| Crystal | Symmetry | System | Functional | Remark | Surface energy [J/m2] |
|---|---|---|---|---|---|
| InGa4P4As | Cm | (010) surface, 7.9 Å film | HSE | - | 0.74 |
| ZrAgAl | P-62m | (10-10) surface, 5.9 Å film | r²SCAN | - | 1.93 |
| Cd4S3Se | #12 | (010) slab, 9.6 Å thin film | r²SCAN | - | 0.76 |
| SrN | #12 | (010) slab, 9.3 Å thin film | optB88-vdW | doubtful: it includes the strain energy of another functional's geometry | 1.09 |
| Ti3Ir | #225 | (110) slab, 4.4 Å thin film | rMS-RPBEl | doubtful: it includes the strain energy of another functional's geometry | 1.98 |
| MoRhPt | I4mm | (110) surface, 3.9 Å film | HSE | doubtful: it includes the strain energy of another functional's geometry | 2.62 |
| HfPtNiIn | #216 | (110) slab, 6.8 Å thin film | GGA-PBEsol | - | 1.57 |
| MnCr2TeO8 | #65 | (100) slab, 9.5 Å thin film | HSE | not the ground state; doubtful: it includes the strain energy of another functional's geometry | 1.39 |
| YNi4Sb2 | #136 | (100) slab, 11.1 Å thin film | HSE | doubtful: it includes the strain energy of another functional's geometry | 1.22 |
| Ir3Pt | #139 | (100) slab, 7.7 Å thin film | HSE | doubtful: it includes the strain energy of another functional's geometry | 3.03 |
| V2GaC | #194 | (11-20) slab, 4.4 Å thin film | r2SCAN+SOC | doubtful: it includes the strain energy of another functional's geometry | 2.55 |
| YPt2Al | #194 | (10-10) slab, 7.5 Å thin film | PET-OMAD-S (machine-learned potential) | - | 1.90 |
| NbAu2Ag | #160 | (11-20) slab, 7.3 Å thin film | MACE-MPA-0 (machine-learned potential) | - | 1.16 |
| RhNi4 | #87 | (110) slab, 7.9 Å thin film | SevenNet-0 (machine-learned potential) | - | 2.29 |
| AlSb | #136 | (100) slab, 15.0 Å thin film | optPBE-vdW | doubtful: it includes the strain energy of another functional's geometry | 0.51 |
| RuZn4 | #87 | (110) slab, 17.7 Å thin film | HSE | doubtful: it includes the strain energy of another functional's geometry | 0.95 |